First-principles data

formula, system, theory, remark, result
isolated slab with 6 metal-atom layers built from bulk P21/c HfO2 in the (-111) orientation, "bare, doped with 1 La for Hf and 1 F for O per 44 Å² cell, dopants in the middle layers", LDA on r2SCAN+rVV10 geometries, not checked against measurements, solution energy (taking up hexagonal La2O3 and HF and giving off monoclinic HfO2 and H2O) 0.038 eV per La; magnitude of the doping-induced change in the vacuum-level step 0.38 eV
isolated slab with 6 metal-atom layers built from bulk P21/c Hf0.5Zr0.5O2 in the (-111) orientation, "Hf and Zr in alternate planes, bare, doped with 1 La for Hf and 1 interstitial H per 44 Å² cell, dopants in the middle layers", r2SCAN on r2SCAN+rVV10 geometries, not checked against measurements, "E_sol (from H2O and hexagonal La2O3, releasing m-HfO2) 0.891 eV per La; magnitude of the doping-induced change in the vacuum-level step 0.65 eV"